[r2SCAN ΔSCF on r2SCAN+rVV10 geometries] α-cristobalite SiO2(101) slab with 4.9 Si-bound CH3 per nm² of surface, C atom (in C4F6; bonded to 2 F and C) of reacted hexafluorobutadiene (turned into C5H3F6 (with CH3 from the slab, on Si)), surface concentration Γ = 0.61 nm⁻² (remark: its lab check passed, but had no case like this; other products may be lower): EB(C 1s) (adsorbate-free surface E_vac = 0, calibrated to one experimental line) = 294.58 eV
[r2SCAN on HSE06 geometries] α-aluminum(III) oxide (#167), point defect La_Al, charge +2, spin 1, about C1 symmetry, nucleus: O with 4 Al at 1.86 to 1.99 Å, 2.57 Å from the atom with the most spin (remark: in a test radical the isotropic part was over 25% off the all-electron value): isotropic part of the ¹⁷O hyperfine tensor = -3.35 MHz, anisotropic part b of the ¹⁷O hyperfine interaction (A∥ = a_iso + 2b) = -4.02 MHz